r2SCAN predicts that vacancy-assisted Re migration in tungsten carbide (W2C) (P-31m) (on W's site, paired with a vacancy of W, rich limits set by the pure elements or spontaneous vacancies, ignoring other compounds) (remark: this method missed its lab check; diffusion in real samples may be far faster) has an activation energy of diffusion with equilibrium vacancies, W-rich of 3.92 eV and an activation energy of diffusion with equilibrium vacancies, C-rich of 3.88 eV.
optB86b-vdW on r2SCAN geometries predicts that vacancy-assisted Ca migration in Nb (Im-3m) (on Nb's site, paired with a vacancy of Nb) (remark: the same calculation in r2SCAN missed its lab check on differences between solutes) has a diffusion activation energy at the equilibrium vacancy concentration of 2.76 eV and an E_a for diffusion at constant c_v of -0.04 eV.
r2SCAN predicts that vacancy-assisted Li migration in titanium aluminum nitride (Ti2AlN) (P6_3/mmc) (on Al's site, paired with a vacancy of Al) (remark: this method missed its lab check; diffusion in real samples may be far faster) has a Q with thermal equilibrium vacancies (relative to bulk Al) of 4.13 eV.
r2SCAN predicts that Pd migration by the vacancy mechanism in NbSi2 (P6222) (on Si's site, paired with a vacancy of Si, rich limits set by the pure elements or spontaneous vacancies, ignoring other compounds) (remark: this method missed its lab check; diffusion in real samples may be far faster) has an activation energy of diffusion with equilibrium vacancies, Nb-rich of 2.27 eV and an activation energy of diffusion with equilibrium vacancies, Si-rich of 3.07 eV.
optB86b-vdW on r2SCAN geometries gives vacancy-assisted Sb migration in Ag (Fm-3m) (on Ag's site, paired with a vacancy of Ag) (remark: the same calculation in r2SCAN missed its lab check on differences between solutes) a diffusion activation energy at the equilibrium vacancy concentration of 1.45 eV and an E_a for diffusion at constant c_v of 0.50 eV.
RPBE on r2SCAN geometries predicts that vacancy-assisted Bi migration in niobium nitride (Nb4N3) (I4/mmm) (on Nb's site, paired with a vacancy of Nb, rich limits set by the pure elements or spontaneous vacancies, ignoring other compounds) (remark: the same calculation in r2SCAN missed its lab check; diffusion in real samples may be far faster) has an activation energy of diffusion with equilibrium vacancies, Nb-rich of 4.31 eV and an activation energy of diffusion with equilibrium vacancies, N-rich of 2.94 eV.
PBEsol on r2SCAN geometries predicts that vacancy-assisted Au migration in vanadium nitride (VN) (P-6m2) (on N's site, paired with a vacancy of N, rich limits set by the pure elements or spontaneous vacancies, ignoring other compounds) (remark: the same calculation in r2SCAN missed its lab check; an upper bound; diffusion in real samples may be far faster) has an activation energy of diffusion with equilibrium vacancies, V-rich of 3.68 eV and an activation energy of diffusion with equilibrium vacancies, N-rich of 6.44 eV.
r2SCAN predicts that K migration by the vacancy mechanism in ScAl (Pm-3m) (on Al's site, paired with a vacancy of Al, rich limits set by the pure elements or spontaneous vacancies, ignoring other compounds) (remark: this method missed its lab check; the whole cell distorts, so it may depend on the cell's size; diffusion in real samples may be far faster) has an activation energy of diffusion with equilibrium vacancies, Sc-rich of 2.76 eV and an activation energy of diffusion with equilibrium vacancies, Al-rich of 3.75 eV.
RPBE on r2SCAN geometries gives vacancy-assisted vanadium migration in intermetallic NbAl3 (I4/mmm) (on Al's site, paired with a vacancy of Al, rich limits set by the pure elements or spontaneous vacancies, ignoring other compounds) (remark: the same calculation in r2SCAN missed its lab check; an upper bound; diffusion in real samples may be far faster) an activation energy of diffusion with equilibrium vacancies, Nb-rich of 2.39 eV and an activation energy of diffusion with equilibrium vacancies, Al-rich of 2.95 eV.
RPBE on r2SCAN geometries gives vacancy-assisted La migration in hafnium boride (HfB2) (P6/mmm) (on Hf's site, paired with a vacancy of Hf, rich limits set by the pure elements or spontaneous vacancies, ignoring other compounds) (remark: the same calculation in r2SCAN missed its lab check; may not be converged with the cell's size; diffusion in real samples may be far faster) an activation energy of diffusion with equilibrium vacancies, Hf-rich of 10.41 eV and an activation energy of diffusion with equilibrium vacancies, B-rich of 7.48 eV.
r2SCAN predicts that vacancy-assisted Y migration in tantalum silicide (TaSi2) (P6_222) (on Ta's site, paired with a vacancy of Ta, rich limits set by the pure elements or spontaneous vacancies, ignoring other compounds) (remark: this method missed its lab check; an upper bound; diffusion in real samples may be far faster) has an activation energy of diffusion with equilibrium vacancies, Ta-rich of 9.04 eV and an activation energy of diffusion with equilibrium vacancies, Si-rich of 7.66 eV.
PBEsol on r2SCAN geometries gives vacancy-assisted Mn migration in titanium silicide (TiSi) (Pnma) (on Ti's site, paired with a vacancy of Ti, axes b < c < a, rich limits set by the pure elements or spontaneous vacancies, ignoring other compounds) (remark: the same calculation in r2SCAN missed its lab check; diffusion in real samples may be far faster) an activation energy of diffusion with equilibrium vacancies, Ti-rich of 6.38 eV and an activation energy of diffusion with equilibrium vacancies, Si-rich of 4.67 eV.
optB86b-vdW on r2SCAN geometries predicts that La migration by the vacancy mechanism in Nb2N (P-31m) (on Nb's site, paired with a vacancy of Nb, rich limits set by the pure elements or spontaneous vacancies, ignoring other compounds) (remark: the same calculation in r2SCAN missed its lab check; diffusion in real samples may be far faster) has an activation energy of diffusion with equilibrium vacancies, Nb-rich of 5.82 eV and an activation energy of diffusion with equilibrium vacancies, N-rich of 4.25 eV.
RPBE on r2SCAN geometries predicts that vacancy-assisted Mn migration in Os (P6_3/mmc) (on Os's site, paired with a vacancy of Os) (remark: the same calculation in r2SCAN missed its lab check on differences between solutes) has a diffusion activation energy at the equilibrium vacancy concentration of 5.82 eV and an E_a for diffusion at constant c_v of 2.75 eV.
optB86b-vdW on r2SCAN geometries predicts that vacancy-assisted Rh migration in tantalum carbide (TaC) (Fm-3m) (on Ta's site, paired with a vacancy of Ta, rich limits set by the pure elements or spontaneous vacancies, ignoring other compounds) (remark: the same calculation in r2SCAN missed its lab check; diffusion in real samples may be far faster) has an activation energy of diffusion with equilibrium vacancies, Ta-rich of 7.46 eV and an activation energy of diffusion with equilibrium vacancies, C-rich of 6.86 eV.
optB86b-vdW on r2SCAN geometries predicts that vacancy-assisted Nb migration in nickel silicide (Ni3Si) (Pm-3m) (on Ni's site, paired with a vacancy of Ni, rich limits set by the pure elements or spontaneous vacancies, ignoring other compounds) (remark: the same calculation in r2SCAN missed its lab check; an upper bound; diffusion in real samples may be far faster) has an activation energy of diffusion with equilibrium vacancies, Ni-rich of 2.15 eV and an activation energy of diffusion with equilibrium vacancies, Si-rich of 1.55 eV.
PBEsol on r2SCAN geometries gives vacancy-assisted Y migration in tantalum carbide (Ta2C) (P-3m1) (on Ta's site, paired with a vacancy of Ta, rich limits set by the pure elements or spontaneous vacancies, ignoring other compounds) (remark: the same calculation in r2SCAN missed its lab check; diffusion in real samples may be far faster) an activation energy of diffusion with equilibrium vacancies, Ta-rich of 8.66 eV and an activation energy of diffusion with equilibrium vacancies, C-rich of 7.66 eV.
PBEsol on r2SCAN geometries gives vacancy-assisted Ge migration in hafnium carbide (HfC) (Fm-3m) (on C's site, paired with a vacancy of C, rich limits set by the pure elements or spontaneous vacancies, ignoring other compounds) (remark: the same calculation in r2SCAN missed its lab check; diffusion in real samples may be far faster) an activation energy of diffusion with equilibrium vacancies, Hf-rich of 3.33 eV and an activation energy of diffusion with equilibrium vacancies, C-rich of 4.55 eV.
RPBE on r2SCAN geometries predicts that K migration by the vacancy mechanism in TiSi2 (Fddd) (on Si's site, paired with a vacancy of Si, axes a < b < c, rich limits set by the pure elements or spontaneous vacancies, ignoring other compounds) (remark: the same calculation in r2SCAN missed its lab check; diffusion in real samples may be far faster) has an activation energy of diffusion with equilibrium vacancies, Ti-rich of 1.82 eV and an activation energy of diffusion with equilibrium vacancies, Si-rich of 2.60 eV.
r2SCAN predicts that vacancy-assisted Ta migration in intermetallic OsAl (Pm-3m) (starting from Ta on Os's site and a vacancy of Os, whose lowest pair has Ta moved to Al's site, rich limits set by the pure elements or spontaneous vacancies, ignoring other compounds) (remark: this method missed its lab check; an upper bound; diffusion in real samples may be far faster) has an activation energy of diffusion with equilibrium vacancies, Os-rich of 4.02 eV and an activation energy of diffusion with equilibrium vacancies, Al-rich of 3.14 eV.
optB86b-vdW on r2SCAN geometries predicts that vacancy-assisted La migration in titanium aluminum carbide (Ti2AlC) (P6_3/mmc) (on Al's site, paired with a vacancy of Al) (remark: the same calculation in r2SCAN missed its lab check; diffusion in real samples may be far faster) has a Q with thermal equilibrium vacancies (relative to bulk Al) of 3.31 eV.
optB86b-vdW on r2SCAN geometries predicts that vacancy-assisted Os migration in intermetallic RuTi (Pm-3m) (on Ru's site, paired with a vacancy of Ru, rich limits set by the pure elements or spontaneous vacancies, ignoring other compounds) (remark: the same calculation in r2SCAN missed its lab check; diffusion in real samples may be far faster) has an activation energy of diffusion with equilibrium vacancies, Ru-rich of 7.54 eV and an activation energy of diffusion with equilibrium vacancies, Ti-rich of 6.02 eV.
optB86b-vdW on r2SCAN geometries predicts that vacancy-assisted Ca migration in Mo (Im-3m) (on Mo's site, paired with a vacancy of Mo) (remark: the same calculation in r2SCAN missed its lab check on differences between solutes) has a diffusion activation energy at the equilibrium vacancy concentration of 3.86 eV and an E_a for diffusion at constant c_v of 0.96 eV.
RPBE on r2SCAN geometries predicts that vacancy-assisted In migration in intermetallic RhAl (Pm-3m) (on Al's site, paired with a vacancy of Al, rich limits set by the pure elements or spontaneous vacancies, ignoring other compounds) (remark: the same calculation in r2SCAN missed its lab check; diffusion in real samples may be far faster) has an activation energy of diffusion with equilibrium vacancies, Rh-rich of 1.77 eV and an activation energy of diffusion with equilibrium vacancies, Al-rich of 3.35 eV.